Simulation summary

BaCF (C2/m); hybrid DFT (HSE06); calculated bandgap energy: 4.65 eV
tetragonal SmCo2B2 (I4/mmm); LDA+U+SOC; density of electronic states g(E) within roughly 0.2 eV on either side of the Fermi level: 0.572 states/eV per atom; maximum local spin moment: 5.016 μ_B; maximum absolute local orbital moment: 3.229 μ_B
LiMnBO3 (P-6), neutral F interstitial, 36-atom cell; hybrid DFT (HSE06) (remark: not the ground state); maximum host-atom displacement Δr_max: 0.708 Å
rhombohedral MgTe (magnesium telluride) (R-3m), isolated sheet, 2-layer stack; HSE06+D3; energy of cleavage: 0.17 J m⁻²
tetragonal lanthanum vanadate, Ga substitutional on vanadium (Ga_V), substituted fraction x = 1/6; DFT-PBEsol; substitution energy: 7.70 eV
monoclinic Co2Au10In3Sn (Cm); DFT-PBEsol; density: 15.41 g/cm3; nearest-neighbor distance averaged over all atoms: 2.796 Å; cell parameter a: 10.00 Å; b-axis length: 9.235 Å; length of lattice vector c: 7.718 Å; ∠(a, c) of the conventional cell: 129.5 deg
Zr4NbC4, (001)-oriented film, thickness ≈ 9 Å, indices referred to the ordered cell, Ge substituted for the outermost C; HSEsol (remark: doubtful: this k-mesh is coarse for a metal); electron work function: 4.53 eV
monoclinic Al3GaSe3S2 (Cm); MACE-MPA-0 (machine-learned potential); bulk modulus B_0: 46 GPa
trigonal SrCa2Nb3O9 (P-3m1); vdW-DF-C09; density of electronic states g(E) within roughly 0.4 eV on either side of the Fermi level: 0.238 states/eV per atom
tetragonal HfPd2Si2 (I4/mmm); PET-MAD-S 1.6 (machine-learned potential); lowest optical-branch frequency at the BZ center (negative for an imaginary mode): 87.93 cm-1
orthorhombic cobalt diselenide; PET-OMat-S (machine-learned potential); E_f: -0.30 eV atom⁻¹; vs expt.: CoSe2 (Pa-3): formation enthalpy = -105.5 kJ/mol (298.15 K, selected mean of calorimetric and electrochemical cell values)
Ba2AuO4 (I4/mmm), (001) surface, 12.9 Å film; hybrid DFT (HSE06) (remark: doubtful); electron work function: 3.10 eV
Cu2SiS2Se (Imm2), (010) surface, 22.0 Å film; hybrid DFT (HSE06); surface energy σ: 0.26 J m⁻²
Y3Sc2AlIn2N8 (P2/m); hybrid DFT (HSE06) (remark: doubtful: it includes the strain energy of another functional's geometry); energy relative to the composition-weighted average of Y3Sc3In2N8 and Y3Al3In2N8 in their P2/m forms: 13.12 meV per atom
Fe7Co (Fmmm), (110) surface, 4.0 Å film; PBEsol+DMFT; calculated bandgap energy: 0.00 eV
triclinic HfSnS3Se (P-1), As substitutional on S (AsS) (site 1 of 3), substituted fraction x = 1/12; rVV10; substitution energy: 1.92 eV
Zr6N5 (C2/m), (110) surface, 13.9 Å film; DFT-PBEsol; density of electronic states g(E) within roughly 0.2 eV on either side of the Fermi level: 0.445 states/eV per atom
Ba5Sr3Ca2Zn2 (Imm2); r2SCAN+SOC; E_f: -0.05 eV atom⁻¹
tetragonal Rh2InSn(100) surface (I4/mmm), film thickness 6.5 Å; DFT (r2SCAN); electron work function: 4.54 eV
GaAl4N5 (I4/m), (110) surface, 18.3 Å film; vdW-DF3-opt2; electron affinity (EA): 2.90 eV
tetragonal Fe5Pt2PdNi2 (P4/mmm); DFT-PBEsol; bulk modulus B_0: 219 GPa
PdAuNiSn2 (P3m1), Bi substituting for Sn (next to 3 Ni and 3 Pd), 1 in 12; AM05; density of electronic states g(E) within roughly 0.4 eV on either side of the Fermi level: 0.389 states/eV per atom
tetragonal SrPd2GeP (I4mm); DFT (r2SCAN); density of electronic states g(E) within roughly 0.4 eV on either side of the Fermi level: 0.449 states/eV per atom
tetragonal FeNiZn2(110) surface (P4/mmm), film thickness 7.4 Å; r2SCAN+rVV10; surface energy σ: 2.09 J m⁻²
rhombohedral Cd5Zn2S6Se (R3m), neutral native Se interstitial (Se_i), 42-atom supercell, referenced to the pure elements; optB88-vdW (remark: doubtful: it includes the strain energy of another functional's geometry); E_form: 2.02 eV
tetragonal Pt3Ni2Au(110) surface (P4/mmm), film thickness 7.7 Å; DFT (LDA) (remark: doubtful: it includes the strain energy of another functional's geometry); surface energy σ: 2.54 J m⁻²
tetragonal CaRhSiN (P4/nmm), neutral N-on-Si antisite defect (NSi), 32-atom simulation cell; HISS; density of electronic states g(E) within roughly 0.4 eV on either side of the Fermi level: 0.106 states/eV per atom
monoclinic YPd8Cu4 (C2/m), neutral vacancy on the Cu sublattice (VCu), 26-atom supercell, referenced to the pure elements; PET-MAD-S 1.6 (machine-learned potential); E_form: 1.29 eV
monoclinic Mo2Ge3 (C2/m); DFT-PBEsol; density of electronic states g(E) within roughly 0.2 eV on either side of the Fermi level: 0.552 states/eV per atom
GdVO4, (100) film, about 7 Å thick, with S for the outermost O; hybrid DFT (HSE06); calculated bandgap energy: 2.55 eV
triclinic Au2Cu13 (P-1), Ag substitutional on Au (AgAu), substituted fraction x = 1/4; DFT (r2SCAN); density of electronic states g(E) within roughly 0.4 eV on either side of the Fermi level: 0.283 states/eV per atom
Hf3Ti2Se10 (C2/m); PET-OMAD-S (machine-learned potential) (remark: doubtful: it includes the strain energy of another functional's geometry); E_f: -1.24 eV atom⁻¹